DFT results

formula & symmetry & system & theory & mean surface energy [J/m²] & mean tensile surface stress averaged over directions [N/m] \\
\hline
magnesium cobalt rhodium boride Mg₂CoRh₅B₂ & P4/mbm & (100) slab, Mg-terminated, with Rh beneath and, on the other side, B-terminated, with Rh beneath & r²SCAN & 2.15 & 0.8 \\